| compound | case | functional | remark | ΔG at 25 °C [kJ/mol] |
|---|---|---|---|---|
| CH$_3$C(O)OOH + Si(OH)$_3$(SbH$_2$) reaction yielding CH$_3$COOH + Si(OH)$_3$(OSbH$_2$) in water | undissociated solutes at 1 mol L⁻¹ in pure water, no explicit solvent molecules | LC-ωPBE-D3(BJ)/SMD//B3LYP-D4 | checked against only a few measurements | -433.5 |